Simulation summary

crystal; case; functional; remark; result
GaAlAs2 (P-4m2) with S on 1.56% of the As sites (3.4×10²⁰ cm⁻³); ordered alloy, periodic array of neutral dopants, at the undoped r2SCAN lattice, no spin-orbit coupling; r2SCAN; not checked against measurements; "band velocity renormalization v/v_undoped at the Fermi surface (corrected for Brillouin-zone folding) 0.99; unfolded-band spectral weight at k_F 81 %; S band character at E_F 3.8 %; replaced-atom character of the undoped band at the Fermi surface 0.6 %"
rutile GeO2 (P42/mnm) with a 4.17% Nb fraction on the Ge sublattice (1.5×10²¹ cm⁻³); periodic array of neutral dopants, at the undoped r2SCAN lattice, no spin-orbit coupling; TASK on r²SCAN geometries; not checked against measurements; "conduction band velocity normalized to the undoped band's at the level one electron per dopant would reach (corrected for the dopant array's band folding) 0.88; Bloch character of the unfolded conduction band at the filling level for one electron per dopant atom 85 %; Nb character of the conduction band at the Fermi level corresponding to one electron per dopant 5.0 %; replaced-atom character of the undoped conduction band at the energy corresponding to a filling of one electron per dopant 2.4 %"
AlP (F-43m) at a substitutional S doping level of 3.8×10²⁰ cm⁻³ (P-site dopant fraction x = 1.56%); periodic array of neutral dopants, at the undoped r2SCAN lattice, no spin-orbit coupling; r2SCAN; not checked against measurements; "band velocity renormalization v/v_undoped at the Fermi surface (corrected for Brillouin-zone folding) 1; unfolded-band spectral weight at k_F 96 %; S band character at E_F 1.8 %; replaced-atom character of the undoped band at the Fermi surface 0.7 %"
3C-SiC (F-43m) with Se on 1.56% of the C sites (7.6×10²⁰ cm⁻³); periodic array of neutral dopants, at the undoped r2SCAN lattice, no spin-orbit coupling; r2SCAN; not checked against measurements; "band velocity renormalization v/v_undoped at the Fermi surface (corrected for Brillouin-zone folding) 1; unfolded-band spectral weight at k_F 78 %; Se band character at E_F 2.8 %; replaced-atom character of the undoped band at the Fermi surface 0.4 %"
InGaZnO4 (R3m) with B on 6.25% of the Ga sites (7.7×10²⁰ cm⁻³); crystal with Ga and Zn in separate layers, periodic array of neutral dopants, at the undoped r2SCAN lattice, site symmetry m, no spin-orbit coupling; r2SCAN; not checked against measurements; "conduction band velocity normalized to the undoped band's at the level one electron per dopant would reach (corrected for the dopant array's band folding) 0.99; Bloch character of the unfolded conduction band at the filling level for one electron per dopant atom 94 %; B character of the conduction band at the Fermi level corresponding to one electron per dopant 0.4 %; replaced-atom character of the undoped conduction band at the energy corresponding to a filling of one electron per dopant 1.0 %"
AlAs (F-43m) with Se on 6.25% of the As sites (1.4×10²¹ cm⁻³); periodic array of neutral dopants, at the undoped r2SCAN lattice, no spin-orbit coupling; r2SCAN; not checked against measurements; "band velocity renormalization v/v_undoped at the Fermi surface (corrected for Brillouin-zone folding) 1.01; unfolded-band spectral weight at k_F 97 %; Se band character at E_F 4.2 %; replaced-atom character of the undoped band at the Fermi surface 2.2 %"
3C polytype of SiC (F-43m) with lead substituting for 3.12% of the silicon at a dopant density of 1.5×10²¹ cm⁻³; periodic array of neutral dopants, at the undoped r2SCAN lattice, no spin-orbit coupling; LAK on r²SCAN geometries; not checked against measurements; "conduction band velocity normalized to the undoped band's at the level one electron per dopant would reach (corrected for the dopant array's band folding) 0.98; Bloch character of the unfolded conduction band at the filling level for one electron per dopant atom 93 %; Pb character of the conduction band at the Fermi level corresponding to one electron per dopant 2.2 %; replaced-atom character of the undoped conduction band at the energy corresponding to a filling of one electron per dopant 2.3 %"
BAs (F-43m) with Ge on 6.25% of the As sites (2.3×10²¹ cm⁻³); periodic array of neutral dopants, at the undoped r2SCAN lattice, no spin-orbit coupling; HSE06 on r²SCAN geometries; not checked against measurements; "band velocity renormalization v/v_undoped at the Fermi surface (corrected for Brillouin-zone folding) 1.01; unfolded-band spectral weight at k_F 85 %; Ge band character at E_F 9.1 %; replaced-atom character of the undoped band at the Fermi surface 3.5 %"
α-Ga2O3 (R-3c) containing 1.3×10²¹ cm⁻³ substitutional Ti on Ga sites (3.12% site fraction); periodic array of neutral dopants, at the undoped r2SCAN lattice, site symmetry 1, no spin-orbit coupling; TASK on r²SCAN geometries; "not checked against measurements; another form is close in energy, and other methods may prefer it"; "conduction band velocity normalized to the undoped band's at the level one electron per dopant would reach (corrected for the dopant array's band folding) 0.97; Bloch character of the unfolded conduction band at the filling level for one electron per dopant atom 95 %; Ti character of the conduction band at the Fermi level corresponding to one electron per dopant 2.1 %; replaced-atom character of the undoped conduction band at the energy corresponding to a filling of one electron per dopant 1.7 %"
Zn2SnO4 (P4122), with 12.5% of Zn replaced by Al (3.1 × 10^21 cm^-3); periodic array of neutral dopants, site beside 6 O, at the undoped r2SCAN lattice, no spin-orbit coupling; r2SCAN; not checked against measurements; "band velocity renormalization v/v_undoped at the Fermi surface (corrected for Brillouin-zone folding) 0.95; unfolded-band spectral weight at k_F 96 %; Al band character at E_F 0.9 %; replaced-atom character of the undoped band at the Fermi surface 1.9 %"
P-3m1 HfS2 doped with 3.1×10^20 cm^-3 Br on S sites (1.04% substitution); bulk layered crystal, periodic array of neutral dopants, at the undoped r2SCAN+rVV10 lattice, no spin-orbit coupling; LAK on r²SCAN+rVV10 geometries; not checked against measurements; "band velocity renormalization v/v_undoped at the Fermi surface (corrected for Brillouin-zone folding) 0.97; unfolded-band spectral weight at k_F 78 %; Br band character at E_F 0.2 %; replaced-atom character of the undoped band at the Fermi surface 0.2 %"
AlAs (F-43m) at a substitutional Ge doping level of 6.8×10²⁰ cm⁻³ (As-site dopant fraction x = 3.12%); periodic array of neutral dopants, at the undoped r2SCAN lattice, no spin-orbit coupling; LAK on r²SCAN geometries; "not checked against measurements; the mass is rough, as the band is strongly mixed"; band velocity renormalization v/v_undoped at the Fermi surface (corrected for Brillouin-zone folding) 1
SiGe (F-43m) with O on 1.56% of the Si sites (3.7×10²⁰ cm⁻³); ordered alloy, periodic array of neutral dopants, at the undoped r2SCAN lattice, site symmetry 3m, no spin-orbit coupling; TASK on r²SCAN geometries; "not checked against measurements; another form is close in energy, and other methods may prefer it"; "conduction band velocity normalized to the undoped band's at the level one electron per dopant would reach (corrected for the dopant array's band folding) 0.90; Bloch character of the unfolded conduction band at the filling level for one electron per dopant atom 84 %; O character of the conduction band at the Fermi level corresponding to one electron per dopant 1.3 %; replaced-atom character of the undoped conduction band at the energy corresponding to a filling of one electron per dopant 0.7 %"
cubic BN (F-43m) with Si on 1.56% of the B sites (1.3×10²¹ cm⁻³); periodic array of neutral dopants, at the undoped r2SCAN lattice, no spin-orbit coupling; HSE06 on r²SCAN geometries; not checked against measurements; "band velocity renormalization v/v_undoped at the Fermi surface (corrected for Brillouin-zone folding) 1.01; unfolded-band spectral weight at k_F 95 %; Si band character at E_F 6.9 %; replaced-atom character of the undoped band at the Fermi surface 0.9 %"
H-substituted anatase TiO2 (I41/amd) ([H] = 1.8×10²¹ cm⁻³, 3.12% of O sites); periodic array of neutral dopants, at the undoped r2SCAN lattice, no spin-orbit coupling; LAK on r²SCAN geometries; not checked against measurements; "band velocity renormalization v/v_undoped at the Fermi surface (corrected for Brillouin-zone folding) 0.86; unfolded-band spectral weight at k_F 93 %; H band character at E_F 0.0 %; replaced-atom character of the undoped band at the Fermi surface 0.1 %"
InP (F-43m) with 6.25% of the In atoms replaced by Ca (1.2×10²¹ cm⁻³); periodic array of neutral dopants, at the undoped r2SCAN+rVV10 lattice, no spin-orbit coupling; HSE06 on r²SCAN geometries; not checked against measurements; "band velocity renormalization v/v_undoped at the Fermi surface (corrected for Brillouin-zone folding) 0.77; unfolded-band spectral weight at k_F 82 %; Ca band character at E_F 3.1 %; replaced-atom character of the undoped band at the Fermi surface 1.6 %"
Se-doped InGaZnO4 (R3m, 11.1% of Ga sites substituted, 1.4×10²¹ cm⁻³); crystal with Ga and Zn in separate layers, periodic array of neutral dopants, at the undoped r2SCAN lattice, site symmetry m, no spin-orbit coupling; TASK on r²SCAN geometries; "not checked against measurements; another form is close in energy, and other methods may prefer it"; "conduction band velocity normalized to the undoped band's at the level one electron per dopant would reach (corrected for the dopant array's band folding) 0.93; Bloch character of the unfolded conduction band at the filling level for one electron per dopant atom 84 %; Se character of the conduction band at the Fermi level corresponding to one electron per dopant 2.9 %; replaced-atom character of the undoped conduction band at the energy corresponding to a filling of one electron per dopant 2.1 %"
AlAs (F-43m) with Si on 1.56% of the Al sites (3.4×10²⁰ cm⁻³); periodic array of neutral dopants, at the undoped r2SCAN lattice, no spin-orbit coupling; TASK on r²SCAN geometries; not checked against measurements; "band velocity renormalization v/v_undoped at the Fermi surface (corrected for Brillouin-zone folding) 0.93; unfolded-band spectral weight at k_F 88 %; Si band character at E_F 8.4 %; replaced-atom character of the undoped band at the Fermi surface 0.9 %"
2H-WS2 (P63/mmc) with a substitutional C_S density of 7.7×10²⁰ cm⁻³ (2.08% of the S sublattice); bulk layered crystal, periodic array of neutral dopants, at the undoped r2SCAN+rVV10 lattice, no spin-orbit coupling; LAK on r²SCAN+rVV10 geometries; not checked against measurements; "band velocity relative to the undoped band's, corrected for the dopant array's band folding, valence band, at the level one hole per dopant would reach 0.72; spectral weight remaining in the unfolded VB where the Fermi level would lie for one hole per dopant 76 %; C contribution to the valence band at the one-hole-per-dopant level 2.5 %; fraction of undoped valence-band states on the atom that the dopant replaces, at E_F for one hole per dopant 0.7 %"
MgZnO2 in space group Pmc2₁ doped to 2.6×10²¹ cm⁻³ with Ge on the Zn sublattice (12.5% of sites); ordered alloy, periodic array of neutral dopants, at the undoped r2SCAN lattice, site symmetry m, no spin-orbit coupling; LAK on r²SCAN geometries; "not checked against measurements; the host is distorted throughout the cell; another form is close in energy, and other methods may prefer it"; "conduction band velocity normalized to the undoped band's at the level one electron per dopant would reach (corrected for the dopant array's band folding) 0.81; Bloch character of the unfolded conduction band at the filling level for one electron per dopant atom 78 %; Ge character of the conduction band at the Fermi level corresponding to one electron per dopant 7.0 %; replaced-atom character of the undoped conduction band at the energy corresponding to a filling of one electron per dopant 4.0 %"
BAs (F-43m) at a substitutional Mg doping level of 5.7×10²⁰ cm⁻³ (B-site dopant fraction x = 1.56%); periodic array of neutral dopants, at the undoped r2SCAN lattice, no spin-orbit coupling; HSE06 on r²SCAN geometries; "not checked against measurements; the mass is rough, as the band is strongly mixed"; band velocity renormalization v/v_undoped at the Fermi surface (corrected for Brillouin-zone folding) 0.79
CdTe (F-43m) at a substitutional N doping level of 9.0×10²⁰ cm⁻³ (Te-site dopant fraction x = 6.25%); periodic array of neutral dopants, at the undoped r2SCAN+rVV10 lattice, no spin-orbit coupling; TASK on r²SCAN geometries; not checked against measurements; "band velocity renormalization v/v_undoped at the Fermi surface (corrected for Brillouin-zone folding) 0.91; unfolded-band spectral weight at k_F 91 %; N band character at E_F 3.7 %; replaced-atom character of the undoped band at the Fermi surface 5.2 %"
Zn2SnO4 (P4122), with 25% of Sn replaced by Mo (3.1 × 10^21 cm^-3); periodic array of neutral dopants, at the undoped r2SCAN lattice, no spin-orbit coupling; TASK on r²SCAN geometries; not checked against measurements; "conduction band velocity normalized to the undoped band's at the level one electron per dopant would reach (corrected for the dopant array's band folding) 0.87; Bloch character of the unfolded conduction band at the filling level for one electron per dopant atom 69 %; Mo character of the conduction band at the Fermi level corresponding to one electron per dopant 16 %; replaced-atom character of the undoped conduction band at the energy corresponding to a filling of one electron per dopant 6.4 %"
anatase TiO2 (I41/amd) with Sb on 6.25% of the Ti sites (1.8×10²¹ cm⁻³); periodic array of neutral dopants, at the undoped r2SCAN lattice, no spin-orbit coupling; LAK on r²SCAN geometries; not checked against measurements; "band velocity renormalization v/v_undoped at the Fermi surface (corrected for Brillouin-zone folding) 0.97; unfolded-band spectral weight at k_F 90 %; Sb band character at E_F 0.2 %; replaced-atom character of the undoped band at the Fermi surface 6.0 %"
AlP (F-43m) with Mg on 3.12% of the Al sites (7.6×10²⁰ cm⁻³); periodic array of neutral dopants, at the undoped r2SCAN lattice, no spin-orbit coupling; TASK on r²SCAN geometries; not checked against measurements; "band velocity renormalization v/v_undoped at the Fermi surface (corrected for Brillouin-zone folding) 0.92; unfolded-band spectral weight at k_F 79 %; Mg band character at E_F 1.1 %; replaced-atom character of the undoped band at the Fermi surface 0.5 %"
bulk ZnO (P63mc) in which germanium occupies 6.25% of the zinc positions (impurity density 2.6×10²¹ cm⁻³); periodic array of neutral dopants, at the undoped r2SCAN lattice, site symmetry m, no spin-orbit coupling; LAK on r²SCAN geometries; not checked against measurements; "conduction band velocity normalized to the undoped band's at the level one electron per dopant would reach (corrected for the dopant array's band folding) 0.87; Bloch character of the unfolded conduction band at the filling level for one electron per dopant atom 68 %; Ge character of the conduction band at the Fermi level corresponding to one electron per dopant 5.7 %; replaced-atom character of the undoped conduction band at the energy corresponding to a filling of one electron per dopant 2.7 %"
InSb (F-43m) with Bi on 1.56% of the Sb sites (2.3×10²⁰ cm⁻³); periodic array of neutral dopants, at the undoped r2SCAN+rVV10 lattice, no spin-orbit coupling; TASK on r²SCAN geometries; not checked against measurements; "conduction band velocity normalized to the undoped band's at the level one electron per dopant would reach (corrected for the dopant array's band folding) 1; Bloch character of the unfolded conduction band at the filling level for one electron per dopant atom 100 %; Bi character of the conduction band at the Fermi level corresponding to one electron per dopant 1.0 %; replaced-atom character of the undoped conduction band at the energy corresponding to a filling of one electron per dopant 0.8 %"
1.4×10²¹ cm⁻³ Si-doped InAlP2 (P-4m2 host, Al-site dopant fraction 12.5%); ordered alloy, periodic array of neutral dopants, at the undoped r2SCAN lattice, no spin-orbit coupling; LAK on r²SCAN geometries; not checked against measurements; "band velocity renormalization v/v_undoped at the Fermi surface (corrected for Brillouin-zone folding) 0.93; unfolded-band spectral weight at k_F 87 %; Si band character at E_F 9.2 %; replaced-atom character of the undoped band at the Fermi surface 2.8 %"
SrTiO3 in the cubic Pm-3m structure with 6.25% of the Ti atoms replaced by Ta (1.0×10²¹ cm⁻³); periodic array of neutral dopants, at the undoped r2SCAN lattice, no spin-orbit coupling; LAK on r²SCAN geometries; "not checked against measurements; forms that distort the whole host were lower"; "band velocity renormalization v/v_undoped at the Fermi surface (corrected for Brillouin-zone folding) 1.01; unfolded-band spectral weight at k_F 99 %; Ta band character at E_F 2.6 %; replaced-atom character of the undoped band at the Fermi surface 6.1 %"
InSb (F-43m) at a substitutional Al doping level of 4.5×10²⁰ cm⁻³ (In-site dopant fraction x = 3.12%); periodic array of neutral dopants, at the undoped r2SCAN+rVV10 lattice, no spin-orbit coupling; r2SCAN; not checked against measurements; "conduction band velocity normalized to the undoped band's at the level one electron per dopant would reach (corrected for the dopant array's band folding) 0.99; Bloch character of the unfolded conduction band at the filling level for one electron per dopant atom 99 %; Al character of the conduction band at the Fermi level corresponding to one electron per dopant 0.9 %; replaced-atom character of the undoped conduction band at the energy corresponding to a filling of one electron per dopant 1.7 %"
AlP (F-43m) at a substitutional O doping level of 7.6×10²⁰ cm⁻³ (P-site dopant fraction x = 3.12%); periodic array of neutral dopants, at the undoped r2SCAN lattice, site symmetry 3m, no spin-orbit coupling; TASK on r²SCAN geometries; not checked against measurements; "conduction band velocity normalized to the undoped band's at the level one electron per dopant would reach (corrected for the dopant array's band folding) 0.90; Bloch character of the unfolded conduction band at the filling level for one electron per dopant atom 76 %; O character of the conduction band at the Fermi level corresponding to one electron per dopant 2.7 %; replaced-atom character of the undoped conduction band at the energy corresponding to a filling of one electron per dopant 1.6 %"
P6₃mc phase of GaN with 1.39% of its nitrogen atoms replaced by arsenic (6.1×10²⁰ cm⁻³); periodic array of neutral dopants, at the undoped r2SCAN lattice, no spin-orbit coupling; TASK on r²SCAN geometries; not checked against measurements; "conduction band velocity normalized to the undoped band's at the level one electron per dopant would reach (corrected for the dopant array's band folding) 1; Bloch character of the unfolded conduction band at the filling level for one electron per dopant atom 97 %; As character of the conduction band at the Fermi level corresponding to one electron per dopant 0.4 %; replaced-atom character of the undoped conduction band at the energy corresponding to a filling of one electron per dopant 0.9 %"